{"compound": "elementary step SiH2I2* → SiH2I* + I* on the Ir-precovered (19.1 per nm²) Si-terminated IrSi(011) surface, axes b < a < c", "system": "surface cell area 1.57 nm²", "method": "rev-vdW-DF2", "remark": "not checked against measurements; it may split as it lands; the surface itself rearranges; an adsorbed state may be short-lived", "energy of reaction with all species adsorbed separately [eV]": -1.91}
{"compound": "the reaction NH3* → NH2* + H* on Ru(0001) precovered with 3.9 C2H5 per nm²", "system": "1.02 nm² cell", "method": "rev-vdW-DF2", "remark": "not checked against measurements", "energy of reaction with all species adsorbed separately [eV]": -0.27}
{"compound": "reaction Al(CH3CH(CH2)CH3)2* + Ni(tmeda)Cl2* → Al(CH3CH(CH2)CH3)2Cl* + Ni(tmeda)Cl* on Al-terminated NiAl(100)", "system": "tmeda: tetramethylethylenediamine", "method": "optB88-vdW//rev-vdW-DF2", "remark": "this method puts whole depositions too far uphill", "energy of reaction with all species adsorbed separately [eV]": -0.17}
{"compound": "MoSi2(110) surface step SiF2(a) → SiF(a) + F(a) (tetragonal phase, Mo/Si-terminated)", "method": "rev-vdW-DF2", "remark": "not checked against measurements", "energy of reaction with all species adsorbed separately [eV]": 0.43}
{"compound": "clean surface of amorphous Al2O3", "system": "ligand transfer O* + MoF6 → O-MoF5* + F*, which hands F to a top Al atom (originally bonded to 3 O), 1.11 nm² surface cell", "method": "rev-vdW-DF2//r²SCAN+rVV10", "remark": "not checked against measurements; one patch of a glass that a learned potential made", "E(product) − E(separated reactants) [eV]": -2.23}
{"compound": "bare GaP(110)", "system": "etch step (*P)2(*PBr)GaBr → the surface without it + GaBr(g) (GaBr leaving; once the site has reacted with 1 Br2), 1.25 nm² cell", "method": "r²SCAN+rVV10", "remark": "not checked against measurements; it's only for a move to another site", "E_rxn to the adsorbed product state [eV]": 1.83}
{"compound": "the reaction AlCl* → Al* + Cl* on Al/Ru-terminated RuAl(110)", "method": "optB88-vdW//rev-vdW-DF2", "remark": "this method puts whole depositions too far uphill", "energy of reaction with all species adsorbed separately [eV]": 0.38}
{"compound": "the reaction SiHI* → SiH* + I* on Si/Ti-terminated Ti5Si3(0001)", "method": "RPBE//rev-vdW-DF2", "remark": "not checked against measurements; the program warned about an electronic state", "energy of reaction with all species adsorbed separately [eV]": -0.88}
{"compound": "reaction Ti(CH3)2Cp2* + H* → Ti(CH3)Cp2* + CH4* on Si/Ti-terminated C54-TiSi2(131) (axes a < b < c)", "method": "rev-vdW-DF2", "remark": "this method puts whole depositions too far uphill; an adsorbate's ring lies on the surface, and has nearly left its metal", "energy of reaction with all species adsorbed separately [eV]": -1.56}
{"compound": "*N2O → *N2 + *O on Rh(111) predosed with chlorine to 6.0 atoms nm⁻²", "system": "surface cell area 1.01 nm²", "method": "rev-vdW-DF2", "remark": "not checked against measurements", "energy of reaction with all species adsorbed separately [eV]": -2.02}
{"compound": "amorphous-phase Ta2O5", "system": "reaction Ta-O + HBr → Ta-Br + H-O of one molecule with one Ta-O bond, attack at the Ta of one TaO5 unit, 1.93 Å bond taken as typical, leaving O shared by 2 Ta with a bridging angle of 135°", "method": "r²SCAN+rVV10", "remark": "this method missed its lab check on reaction energies; a learned potential made the glass; other bonds change too; the search is unsure in glasses with a metal; the molecule falls apart with next to no barrier; the attacked bond doesn't fully break; includes a lasting rearrangement of the glass", "reaction energy relative to the gas-phase molecule and the pristine glass (negative = exothermic) [eV]": 1.56}
{"compound": "SiCO glass without hydrogen (carbon content 9 at.%, represented by Si42C10O64)", "system": "reaction Si-C + HBr → Si-Br + H-C of one molecule with one Si-C bond, r(Si–C) = 1.97 Å, one bond chosen for a low product energy, attacked SiO_3C_1, leaving CSi_4, angles to the bond 100°, 110°, 111°", "method": "r²SCAN+rVV10", "remark": "this method missed its lab check on reaction energies; the glass is a bond-switching model", "reaction energy relative to the gas-phase molecule and the pristine glass (negative = exothermic) [eV]": -2.32}
{"compound": "dissociation of adsorbed SiH2I2 into adsorbed SiHI2 and H on the Co-covered, Si-terminated CoSi2(111) surface (5.4 Co nm⁻²)", "system": "surface cell area 1.12 nm²", "method": "rev-vdW-DF2", "remark": "not checked against measurements; an adsorbed state may be short-lived; it may split as it lands", "energy of reaction with all species adsorbed separately [eV]": -0.68}
{"compound": "SiBr2Cl2* ⟶ SiBrCl2* + Br* on the Si-terminated ZrSi2(021) surface (c < a < b)", "method": "rev-vdW-DF2", "remark": "not checked against measurements", "energy of reaction with all species adsorbed separately [eV]": -1.82}
{"compound": "amorphous Si2N2O with 1.7 NH2, 3.4 OH and 3.4 NH per nm²", "system": "reaction NH2* + MeOH → OMe* + NH3 (surface group's replacement), 1.18 nm² cell", "method": "HSE06-D3(BJ)//r²SCAN+rVV10", "remark": "not checked against measurements; one patch of a glass that a learned potential made", "reaction energy at the best site found, after byproduct desorption and relative to the separated reactants [eV]": -0.57}
{"compound": "diamond(111) with H covering the rest of the surface", "system": "reaction NH2* → NH* + H* (decomposition of an adsorbed fragment; the group's H moves to a surface C atom that is two bonds from its site) at two neighbouring top atoms (C-NH2 and bare C), 0.88 nm² supercell", "method": "r²SCAN+rVV10", "remark": "not checked against measurements", "reaction energy (E_products − E_reactants) [eV]": 0.04}
{"compound": "surface reaction CH2CCH_ads → CH2C_ads + CH_ads over Pt(111)", "method": "r²SCAN+rVV10//rev-vdW-DF2", "remark": "not checked against measurements", "energy of reaction with all species adsorbed separately [eV]": -0.78}
{"compound": "reaction SiH2I2* → SiHI2* + H* on Si-terminated MnP-type RhSi(011) (axes b < a < c) precovered with 4.4 PF3 per nm²", "system": "surface cell area 1.58 nm²", "method": "optB88-vdW//rev-vdW-DF2", "remark": "not checked against measurements", "energy of reaction with all species adsorbed separately [eV]": -0.08}
{"compound": "dissociation of SiH3I* into SiH2I* and H* on the Si-terminated HfSi(210) surface (lattice parameters b < c < a)", "method": "optB88-vdW//rev-vdW-DF2", "remark": "not checked against measurements", "energy of reaction with all species adsorbed separately [eV]": 0.03}
{"compound": "otherwise clean silicon (001)-(2×1) surface", "system": "reaction SiH2Cl* → SiHCl* + H* (decomposition of an adsorbed fragment; the group's H moves to a surface Si atom that is three or more bonds from its site, and its Si atom bonds to a surface Si atom that is two bonds from its site) at the two atoms of one dimer (Si-SiH2Cl and Si-Cl), 2.36 nm² surface cell", "method": "rev-vdW-DF2//r²SCAN+rVV10", "remark": "not checked against measurements; a bare dimer is flat rather than buckled in some state; the reference surface relaxed to a lower form", "E_rxn [eV]": -0.28}
{"compound": "amorphous SiOCN with 11% H (modelled as Si40O40N18C10H14)", "system": "reaction Si-C + HCl → Si-Cl + H-C of one molecule with one Si-C bond, lowest found in a search over such bonds", "method": "rev-vdW-DF2 on r²SCAN+rVV10 geometries", "remark": "the same calculation in r2SCAN+rVV10 missed its lab check on reaction energies; the glass is a bond-switching model", "reaction energy relative to the gas-phase molecule and the pristine glass (negative = exothermic) [eV]": -2.26}
{"compound": "the reaction SiBrN(CH3)2* → SiN(CH3)2* + Br* on Si-terminated Mo5Si3(110)", "method": "optB88-vdW//rev-vdW-DF2", "remark": "not checked against measurements", "energy of reaction with all species adsorbed separately [eV]": -0.65}
{"compound": "the reaction TaCp2(NH)* + H* → TaCp(NH)* + CpH* on N-terminated ε-TaN(10-11)", "method": "r²SCAN+rVV10//rev-vdW-DF2", "remark": "this method puts whole depositions too far uphill", "energy of reaction with all species adsorbed separately [eV]": 0.01}
{"compound": "bare tetragonal SrTiO3(001), SrO-ended", "system": "etch step ClF3(g) → ClF2 (on 3 Sr) + F (on 2 Sr) (ClF3 breaking its Cl-F bond), 1.21 nm² cell", "method": "rev-vdW-DF2//r²SCAN+rVV10", "remark": "not checked against measurements", "E(product) − E(separated reactants) [eV]": -3.68}